First-principles data

| Formula | Symmetry | Theory | Result |
|---|---|---|---|
| Sr₂Pt(OH)₈ | P2₁/c, #14 | DFT (r2SCAN) | m_h* along a 4.0 m₀; b-axis hole mass m_h,b 37 m₀ |
| LiScS₂ | R3̄m, #166 | DFT (r2SCAN) | hole effective mass m_h* in the (001) plane 0.65 m₀; m_h* (∥ c) 1.3 m₀ |
| Cd₂MnSbO₆ | C2/m, #12 | r2SCAN+U | b-axis hole mass m_h,b 5.1 m₀; effective mass of holes at 5° to the a-axis 7.4 m₀ |
| KCoRhSe₃ | P2₁/m, #11 | DFT (r2SCAN) | hole mass along an axis tilted 3° from [101] 1.8 m₀; b-axis hole mass m_h,b 5.2 m₀; hole mass along an axis tilted 11° from [101̄] 18 m₀ |